- Nb on W's site beside N on S's site in free-standing monolayer 2H-WS2: HSE06 (remark: such sites, shapes and spins missed their lab check) d(Nb–N) to the nearest neighbour at q = -1 2.03 Å, Bader charge of the Nb atom in charge state -1 1.80 e, d(N–W) to the nearest neighbour at q = -1 1.99 Å, Bader charge of the N atom in charge state -1 -1.27 e, total magnetic moment (spin only) in charge state -2 0.0 Bohr magnetons, d(Nb–N) to the nearest neighbour at q = -2 2.05 Å
- wurtzite AlN (space group No. 186), point defect Nb$_\text{Al}$: r²SCAN Nb–N nearest-neighbour bond length for charge +1 1.97 Å, magnitude of the Nb displacement from its lattice site for defect charge +1 0.16 Å, Nb–N nearest-neighbour bond length for charge 0 2.07 Å, magnitude of the Nb displacement from its lattice site for defect charge 0 0.27 Å, Nb–N nearest-neighbour bond length for charge -1 2.09 Å, magnitude of the Nb displacement from its lattice site for defect charge -1 0.24 Å
- alpha-Si$_3$N$_4$ (space group No. 159), point defect Nb$_\text{Si}$, on the 6c site with 4 N neighbours at a mean 1.74 Å: HSE06 Nb–N nearest-neighbour bond length for charge -3 2.00 Å, magnitude of the Nb displacement from its lattice site for defect charge -3 0.37 Å